hydroxylated α-Al2O3(0001) surface with 15.3 bridging OH groups per nm², band of the bend of OH bonded to two Al and Ru (the higher in wavenumber of 2 such; one mode per cell) at the reacting site after the step Ru(chd)(CO)3 → Ru(chd)(CO)2* + CO (chd = 1,3-cyclohexadiene), supercell cross-section 1.4 nm² | r2SCAN+rVV10 (remark: such values missed their lab check in r2SCAN+rVV10; the product may have lower forms) | harmonic frequency: 1107 cm-1 | harmonic wavenumber after deuteration (H → D): 807 cm-1
α-cristobalite SiO2(101) with 4.9 single silanols per nm², band of the Si-O stretch of OH bonded to Si (the higher in wavenumber of 2 such; one mode per cell) at the reacting site before the step Hf-O-H* + SiMe3(NMe2) → Hf-O-SiMe3* + HNMe2 (earlier: HfCl4 binds at O-H and loses Cl as HCl, then H2O replaces the grafted group's Cl with OH, releasing HCl (three times)), 1.6 nm² cell | rev-vdW-DF2 (remark: such values missed their lab check in r2SCAN+rVV10) | harmonic frequency: 926 cm-1